When N_B-Al_B in h-boron nitride (No. 194) (at the measured lattice, charge -1, spin 1/2, about C1 symmetry, nucleus: N with 2 B at 1.41 Å and 1 Al at 1.80 Å, 3.4 Å from the atom with the most spin) is calculated with r²SCAN on HSE06 geometries (remark: this charge is never the stable one; a lower, rearranged state exists), the ¹⁴N quadrupole coupling constant e²qQ/h is -2.61 MHz and the net unpaired spin inside the atomic Voronoi polyhedron is 0.050 electrons.